First-principles data

Within PBE, SnHfO4 in P-421m is found to have a D_calc of 7.879 g/cm^3, an average nearest-neighbour interatomic distance of 2.090 Å, an a-axis lattice constant of 4.845 Å, a unit-cell parameter c of 6.485 Å and a mean distance d_avg of the 6 nearest atoms from the Hf site of 2.095 Å.

ZrMoS₅ in I4mm, No. 107 (external pressure of 4 GPa) was studied in PBEsol, where its D_calc equals 3.625 g/cm^3, its average nearest-neighbour interatomic distance equals 2.259 Å, its minimum first-shell distance around S equals 2.053 Å, its maximum first-shell bond length around sulfur equals 2.524 Å and its relative volume change equals -34.18 %.

Within PBE, In₂GeSnO₇ in Cm, No. 8 is found to have a D_calc of 5.602 g/cm^3, an average nearest-neighbour interatomic distance of 1.909 Å, a cell parameter along the b axis of 9.115 Å, a unit-cell parameter c of 5.267 Å, a β (conventional cell) of 101.2 ° and a mean distance d_avg of the 4 nearest atoms from the Sn site of 1.991 Å.

Within PBEsol, Ag₂In₃ in C2/m, No. 12 (external pressure of 1 GPa) is found to have a D_calc of 8.951 g/cm^3 and a relative volume change of -1.526 %.

In₂As₃Al₃N₈ in Pm, No. 6 was studied in PBE, where its D_calc equals 5.021 g/cm^3, its average nearest-neighbour interatomic distance equals 1.946 Å, its a-axis lattice constant equals 6.392 Å, its cell parameter along the b axis equals 3.164 Å, its unit-cell parameter c equals 10.59 Å and its β (conventional cell) equals 90.40 °.

Within PBE, InFeO₃ in Pm3̄m, No. 221 is found to have a D_calc of 6.654 g/cm^3, an average nearest-neighbour interatomic distance of 2.054 Å, an a-axis lattice constant of 3.793 Å and a mean distance d_avg of the 12 nearest atoms from the In site of 2.682 Å.

Within LDA, TiVO₃ in R3c, No. 161 (remark: not the ground state) is found to have a D_calc of 5.117 g/cm^3, an average nearest-neighbour interatomic distance of 1.949 Å, an a-axis lattice constant of 4.876 Å, a unit-cell parameter c of 13.88 Å and a mean distance d_avg of the 6 nearest atoms from the V site of 1.975 Å.

TaVS₅ in Pm, No. 6 was studied in PBE, where its D_calc equals 3.364 g/cm^3, its average nearest-neighbour interatomic distance equals 2.220 Å, its a-axis lattice constant equals 4.789 Å, its cell parameter along the b axis equals 4.274 Å, its unit-cell parameter c equals 9.466 Å and its β (conventional cell) equals 92.01 °.

Measurements on FeS (troilite, P-62c) find a density of 4.84 g/cm³. Within PBEsol, FeS in R3̄m, No. 166 is found to have a D_calc of 5.579 g/cm^3, an average nearest-neighbour interatomic distance of 2.380 Å, an a-axis lattice constant of 3.111 Å, a unit-cell parameter c of 9.369 Å and a mean distance d_avg of the 6 nearest atoms from the Fe site of 2.380 Å.

ordered Sc₀.₅Ga₀.₅N in P3m1, No. 156 was studied in PBE, where its D_calc equals 4.490 g/cm^3, its average nearest-neighbour interatomic distance equals 2.007 Å, its a-axis lattice constant equals 3.390 Å, its unit-cell parameter c equals 5.303 Å and its Ga-site bond distance averaged over the first neighbor shell equals 1.968 Å.

InGaAl₂N₄ in P4̄2m, No. 111 was studied in PBEsol, where its D_calc equals 5.169 g/cm^3, its average nearest-neighbour interatomic distance equals 1.945 Å, its a-axis lattice constant equals 4.562 Å, its unit-cell parameter c equals 4.546 Å and its mean distance d_avg of the 4 nearest atoms from the In site equals 2.113 Å.

CaMnPb₂ in I4/mmm, No. 139 was studied in PBE (remark: not the ground state), where its D_calc equals 7.813 g/cm^3, its average nearest-neighbour interatomic distance equals 3.085 Å, its a-axis lattice constant equals 4.632 Å, its unit-cell parameter c equals 20.18 Å and its mean distance d_avg of the 12 nearest atoms from the Ca site equals 3.405 Å.

Within PBE, SnSiO4 in P21 (at 6 GPa) is found to have a D_calc of 4.804 g/cm^3, an average nearest-neighbour interatomic distance of 1.772 Å, a minimum first-shell distance around Si of 1.632 Å, a maximum first-shell bond length around silicon of 1.705 Å and a relative volume change of -26.96 %.

La₃Pb in Pm3̄m, No. 221 was studied in PBEsol, where its D_calc equals 8.372 g/cm^3, its average nearest-neighbour interatomic distance equals 3.524 Å, its a-axis lattice constant equals 4.983 Å and its mean distance d_avg of the 12 nearest atoms from the Pb site equals 3.524 Å.

Within PBEsol, Au₂PdSn₃ in P3̄m1, No. 164 is found to have a D_calc of 11.07 g/cm^3, an average nearest-neighbour interatomic distance of 2.766 Å, an a-axis lattice constant of 4.207 Å, a unit-cell parameter c of 16.76 Å and a mean distance d_avg of the 8 nearest atoms from the Pd site of 2.749 Å.

Experimentally, NaPO3 (phase not stated) has a density of 2.484 g/cm³ (sodium hexametaphosphate, glassy or granular). NaPO₃ in R3m, No. 160 was studied in rev-vdW-DF2, where its D_calc equals 2.337 g/cm^3, its average nearest-neighbour interatomic distance equals 1.659 Å, its a-axis lattice constant equals 5.564 Å, its unit-cell parameter c equals 8.108 Å and its mean distance d_avg of the 3 nearest atoms from the Na site equals 2.329 Å.

Within PBEsol, Cu₂TlGaS₄ in I4̄, No. 82 is found to have a D_calc of 5.457 g/cm^3, an average nearest-neighbour interatomic distance of 2.318 Å, an a-axis lattice constant of 5.432 Å, a unit-cell parameter c of 10.92 Å and a mean distance d_avg of the 4 nearest atoms from the Tl site of 2.553 Å.

Sb₂GaP₂As in Imm2, No. 44 was studied in PBE, where its D_calc equals 4.580 g/cm^3, its average nearest-neighbour interatomic distance equals 2.576 Å, its a-axis lattice constant equals 3.939 Å, its cell parameter along the b axis equals 3.990 Å, its unit-cell parameter c equals 20.77 Å and its mean distance d_avg of the 4 nearest atoms from the Sb site equals 2.737 Å.

Within PBE, PbHfO₃ in Amm2, No. 38 is found to have a D_calc of 9.891 g/cm^3, an average nearest-neighbour interatomic distance of 2.118 Å, an a-axis lattice constant of 4.145 Å, a cell parameter along the b axis of 5.869 Å, a unit-cell parameter c of 5.985 Å and a mean distance d_avg of the 4 nearest atoms from the Hf site of 2.057 Å.

Within PBE+D3(BJ), TiMoS₂Se₂ in P3m1, No. 156 is found to have a D_calc of 5.324 g/cm^3, an average nearest-neighbour interatomic distance of 2.450 Å, an a-axis lattice constant of 3.286 Å, a unit-cell parameter c of 12.20 Å and a mean distance d_avg of the 6 nearest atoms from the Ti site of 2.471 Å.

Within PBEsol, L12 MnPd₃ is found to have a D_calc of 10.85 g/cm^3, an average nearest-neighbour interatomic distance of 2.725 Å, an a-axis lattice constant of 3.854 Å and a mean distance d_avg of the 12 nearest atoms from the Pd site of 2.725 Å.

1T-TiSSe in P3m1, No. 156 was studied in rVV10, where its D_calc equals 4.173 g/cm^3, its average nearest-neighbour interatomic distance equals 2.485 Å, its a-axis lattice constant equals 3.505 Å, its unit-cell parameter c equals 5.943 Å and its mean distance d_avg of the 6 nearest atoms from the Ti site equals 2.514 Å.

Experiment gives NaBiO3 (R-3) a density of 6.5 g/cm³ (given as relative density). NaBiO3 in R3c was studied in PBEsol, where its D_calc equals 6.992 g/cm^3, its average nearest-neighbour interatomic distance equals 2.137 Å, its a-axis lattice constant equals 5.697 Å, its unit-cell parameter c equals 14.20 Å and its mean distance d_avg of the 6 nearest atoms from the Bi site equals 2.122 Å.

Within PBEsol, Bi₂ScAlO₆ in P6̄m2, No. 187 is found to have a D_calc of 7.116 g/cm^3, an average nearest-neighbour interatomic distance of 2.045 Å, an a-axis lattice constant of 3.574 Å, a unit-cell parameter c of 12.36 Å and a mean distance d_avg of the 6 nearest atoms from the Bi site of 2.364 Å.

In experiments on unstrained GaN (zincblende, F-43m), the density is 6.095 g/cm³. Within PBEsol, zinc-blende GaN (biaxial ε∥ = +1.2%, (110) plane) is found to have a D_calc of 6.011 g/cm^3, an average nearest-neighbour interatomic distance of 1.953 Å, a minimum first-shell distance around Ga of 1.953 Å, a maximum first-shell bond length around gallium of 1.964 Å and a strain component in the direction normal to (110) of -0.635 %.

Hf₄N₄SO in Cm, No. 8 was studied in PBE, where its D_calc equals 6.572 g/cm^3, its average nearest-neighbour interatomic distance equals 2.049 Å, its a-axis lattice constant equals 6.240 Å, its cell parameter along the b axis equals 11.54 Å, its unit-cell parameter c equals 5.745 Å and its β (conventional cell) equals 91.24 °.

Ru₄GePb in P6̄, No. 174 was studied in PBE, where its D_calc equals 11.64 g/cm^3, its average nearest-neighbour interatomic distance equals 2.502 Å, its a-axis lattice constant equals 6.540 Å, its unit-cell parameter c equals 7.905 Å and its mean distance d_avg of the 9 nearest atoms from the Pb site equals 2.807 Å.

ordered Mg₀.₂₅Cd₀.₇₅O in Pm, No. 6 was studied in PBEsol, where its D_calc equals 5.852 g/cm^3, its average nearest-neighbour interatomic distance equals 2.083 Å, its a-axis lattice constant equals 5.619 Å, its cell parameter along the b axis equals 3.500 Å, its unit-cell parameter c equals 6.140 Å and its β (conventional cell) equals 90.27 °.

Within PBEsol, MnFe₂PdNi₁₂ in R3̄m, No. 166 is found to have a D_calc of 9.310 g/cm^3, an average nearest-neighbour interatomic distance of 2.466 Å, an a-axis lattice constant of 4.974 Å, a unit-cell parameter c of 24.40 Å and a mean distance d_avg of the 12 nearest atoms from the Pd site of 2.508 Å.

Within PBE, HfGeZr2S8 in C222 is found to have a D_calc of 3.904 g/cm^3, an average nearest-neighbour interatomic distance of 2.470 Å, an a-axis lattice constant of 7.104 Å, a cell parameter along the b axis of 11.68 Å, a unit-cell parameter c of 7.071 Å and a mean distance d_avg of the 6 nearest atoms from the Ge site of 2.454 Å.

In experiments on SnSe2 (trigonal, P-3m1), the density is 6.01 g/cm³. SnSe₂ in Fd3̄m, No. 227 was studied in PBEsol, where its D_calc equals 5.792 g/cm^3, its average nearest-neighbour interatomic distance equals 2.715 Å, its a-axis lattice constant equals 10.83 Å and its mean distance d_avg of the 3 nearest atoms from the Se site equals 2.715 Å.

Within PBE, VHf2TaO8 in P2/m is found to have a D_calc of 8.219 g/cm^3, an average nearest-neighbour interatomic distance of 2.006 Å, an a-axis lattice constant of 4.778 Å, a unit-cell parameter c of 9.584 Å, a β (conventional cell) of 90.78 ° and a mean distance d_avg of the 6 nearest atoms from the Hf site of 2.104 Å.